crystal  symmetry  functional  result
ZrCuSi  Pnma  DFT (r2SCAN)  rms vibrational amplitude of Si in the a direction at 298 K 0.071 Å; rms displacement of Si along the b axis at 298 K 0.063 Å; root mean square atomic displacement (Si, ∥ c, 298 K) 0.071 Å
CsHoCoSe3  Cmcm  r²SCAN+rVV10  rms vibrational amplitude of Co in the a direction at 298 K 0.101 Å; rms displacement of Co along the b axis at 298 K 0.125 Å; root mean square atomic displacement (Co, ∥ c, 298 K) 0.103 Å; rms vibrational amplitude of Se in the a direction at 298 K 0.100 Å; rms displacement of Se along the b axis at 298 K 0.113 Å; root mean square atomic displacement (Se, ∥ c, 298 K) 0.104 Å
rhombohedral B6FeO18Sr6Y  R-3, rhombohedral  r²SCAN+U  root mean square atomic displacement (Sr, ∥ c, 298 K) 0.083 Å; √⟨u_⊥c²⟩ of Sr at 298 K 0.085 Å; root mean square atomic displacement (Y, ∥ c, 298 K) 0.068 Å; √⟨u_⊥c²⟩ of Y at 298 K 0.075 Å; root mean square atomic displacement (Fe, ∥ c, 298 K) 0.067 Å; √⟨u_⊥c²⟩ of Fe at 298 K 0.071 Å
trigonal AgP2S6Y  P-31c, trigonal  r²SCAN+rVV10  root mean square atomic displacement (Ag, ∥ c, 298 K) 0.411 Å; √⟨u_⊥c²⟩ of Ag at 298 K 0.206 Å; root mean square atomic displacement (Y, ∥ c, 298 K) 0.138 Å; √⟨u_⊥c²⟩ of Y at 298 K 0.104 Å; root mean square atomic displacement (P, ∥ c, 298 K) 0.119 Å; √⟨u_⊥c²⟩ of P at 298 K 0.103 Å
monoclinic IrMgO6Sm2  P2_1/c, monoclinic  DFT (r2SCAN)  rms vibrational amplitude of Sm in the a direction at 298 K 0.071 Å; rms displacement of Sm along the b axis at 298 K 0.065 Å; root mean square atomic displacement (Sm, ∥ c, 298 K) 0.071 Å; rms vibrational amplitude of Mg in the a direction at 298 K 0.070 Å; rms displacement of Mg along the b axis at 298 K 0.069 Å; root mean square atomic displacement (Mg, ∥ c, 298 K) 0.068 Å
orthorhombic Ba3F10Zr  Cmcm, orthorhombic  DFT (r2SCAN)  rms vibrational amplitude of Ba in the a direction at 298 K 0.094 Å; rms displacement of Ba along the b axis at 298 K 0.095 Å; root mean square atomic displacement (Ba, ∥ c, 298 K) 0.109 Å; rms vibrational amplitude of Zr in the a direction at 298 K 0.078 Å; rms displacement of Zr along the b axis at 298 K 0.083 Å; root mean square atomic displacement (Zr, ∥ c, 298 K) 0.076 Å
mazorite (tribarium phosphate)  -  DFT (r2SCAN)  root mean square atomic displacement (Ba, ∥ c, 298 K) 0.082 Å; √⟨u_⊥c²⟩ of Ba at 298 K 0.096 Å; root mean square atomic displacement (P, ∥ c, 298 K) 0.075 Å; √⟨u_⊥c²⟩ of P at 298 K 0.077 Å; root mean square atomic displacement (O, ∥ c, 298 K) 0.099 Å; √⟨u_⊥c²⟩ of O at 298 K 0.108 Å
tetragonal CoF6MnNi  P4_2nm, tetragonal  r²SCAN+U  root mean square atomic displacement (F, ∥ c, 298 K) 0.092 Å; √⟨u_⊥c²⟩ of F at 298 K 0.116 Å
ScGe  Cmcm  DFT (r2SCAN)  rms vibrational amplitude of Sc in the a direction at 298 K 0.075 Å; rms displacement of Sc along the b axis at 298 K 0.074 Å; root mean square atomic displacement (Sc, ∥ c, 298 K) 0.078 Å; rms vibrational amplitude of Ge in the a direction at 298 K 0.075 Å; rms displacement of Ge along the b axis at 298 K 0.079 Å; root mean square atomic displacement (Ge, ∥ c, 298 K) 0.074 Å
monoclinic CaCoO6Te  C2, monoclinic  r²SCAN+U  rms vibrational amplitude of Te in the a direction at 298 K 0.055 Å; rms displacement of Te along the b axis at 298 K 0.055 Å; root mean square atomic displacement (Te, ∥ c, 298 K) 0.070 Å; rms vibrational amplitude of O in the a direction at 298 K 0.080 Å; rms displacement of O along the b axis at 298 K 0.079 Å; root mean square atomic displacement (O, ∥ c, 298 K) 0.087 Å
triclinic Co(CH4N2S)2(SCN)2  P-1, triclinic  r²SCAN+rVV10  rms vibrational amplitude of N in the a direction at 298 K 0.180 Å; rms displacement of N along the b axis at 298 K 0.152 Å; root mean square atomic displacement (N, ∥ c, 298 K) 0.138 Å; rms vibrational amplitude of H in the a direction at 298 K 0.260 Å; rms displacement of H along the b axis at 298 K 0.193 Å; root mean square atomic displacement (H, ∥ c, 298 K) 0.185 Å
PrBi2O4I  P4/mmm  DFT (r2SCAN)  root mean square atomic displacement (Pr, ∥ c, 298 K) 0.094 Å; √⟨u_⊥c²⟩ of Pr at 298 K 0.070 Å; root mean square atomic displacement (Bi, ∥ c, 298 K) 0.082 Å; √⟨u_⊥c²⟩ of Bi at 298 K 0.080 Å; root mean square atomic displacement (O, ∥ c, 298 K) 0.099 Å; √⟨u_⊥c²⟩ of O at 298 K 0.082 Å